{"formula": "4H-SiC", "sg": "P63mc", "case": "Cl on C's site next to vanadium (V, which isn't a vacancy) on Si's site, 4H polytype, charge 0, spin 1, on the quasi-cubic site of C and the quasi-cubic site of Si, about Cs symmetry, nucleus: Si with 4 C at 1.84 to 1.93 Å, 2.7 Å from the atom with the most spin, mean of 2 alike", "xc": "HSE06", "remark": "the isotropic part lacks core polarization", "²⁹Si A-tensor principal component of least magnitude [MHz]": -16.8, "intermediate-magnitude principal value of the ²⁹Si hyperfine tensor [MHz]": -17.5, "silicon-29 hyperfine interaction along the principal axis of strongest coupling [MHz]": -19.5}
{"formula": "amorphous InGaZnO4 (a-InGaZnO4)", "case": "O atom (bonded to 4 Zn; 2.74 Å from the defect) at an O vacancy holding one H (charge -1; as H on metal; the missing O was bonded to 3 In and 1 Zn; nearest metals In at 2.1 Å, In at 2.1 Å, In at 2.4 Å, Zn at 2.4 Å and Zn at 3.0 Å)", "xc": "HSE06 on r2SCAN geometries", "remark": "such values missed their lab check; a learned potential made the glass; it may ionize in a larger cell; metals trap two of the electrons, and in HSE06 such forms are almost never as stable as charge +1", "NQCC C_Q for ¹⁷O [MHz]": 3.70}
{"formula": "amorphous Ga-Zn mixed oxide with a molar Ga-to-Zn ratio of 1:2", "case": "O atom (bonded to 1 Ga and 2 Zn; 3.01 Å from the defect) at an O vacancy (charge 0; the missing O was bonded to 1 Ga and 2 Zn; nearest metals Ga at 1.5 Å, Zn at 1.5 Å, Zn at 2.1 Å, Ga at 3.2 Å and Zn at 3.4 Å)", "xc": "r²SCAN", "remark": "such values missed their lab check; a learned potential made the glass", "NQCC C_Q for ¹⁷O [MHz]": 3.79, "electric-field-gradient (EFG) asymmetry η": 0.60}
{"formula": "α-cristobalite SiO2(101) with 4.9 single silanols per nm²", "case": "band of the O-H stretch of weakly hydrogen-bonded OH bonded to Si (3 modes per cell) at the reacting site before the step O-HfBr3* + H2O → O-HfBr2(OH)* + HBr (earlier: HfBr4 binds at O-H and loses Br as HBr), 1.6 nm² cell", "xc": "PBEsol", "remark": "not checked against measurements; rough, from few k-points", "infrared intensity per cell, sum of the two in-plane polarizations [km/mol]": 1200}
{"formula": "O adsorbed on clean Pd(111), coverage 5.1 nm⁻²", "case": "reaction O(g) → O(surface), simulation cell with a 0.79 nm² cross-section parallel to the surface", "xc": "r2SCAN+rVV10", "remark": "this method missed its lab check; a rebuilt layer, which a real surface needn't reach; its electronic state is in doubt; r2SCAN+rVV10's magnetism here may be an artefact", "avg. reaction energy, zero to current coverage [eV]": -4.15}
{"formula": "single Cu adatom on monolayer h-BN under 1.5% of biaxial tension", "xc": "HSE06+D3(BJ)//r2SCAN+rVV10", "remark": "the same calculation in r2SCAN+rVV10 missed its lab check on metal adatoms", "atomic adsorption energy with respect to the isolated atom (negative means binding) [eV]": -0.259}
{"formula": "non-crystalline As2Se3", "case": "reaction As-As + HCl → As-Cl + H-As of one molecule with one As-As bond, single As–As bond (2.55 Å) chosen for a low TS energy, attacked As with 2 Se and 1 As neighbours, leaving As with 1 Se and 2 As neighbours at angles of 85° and 101° to the bond", "xc": "rev-vdW-DF2 on r2SCAN+rVV10 geometries", "remark": "the same calculation in r2SCAN+rVV10 missed its lab check on reaction energies; a learned potential made the glass", "reaction energy ΔE referenced to the isolated molecule and the bare glass, negative if favorable [eV]": 0.03}
{"formula": "gaseous Mg(vinyl)Cl", "case": "name: chloro(vinyl)magnesium", "xc": "binary-encounter-Bethe (BEB) theory on G0W0 levels//ωB97X-D3(BJ)", "remark": "not checked against measurements", "electron energy at the ionization cross section maximum [eV]": 64}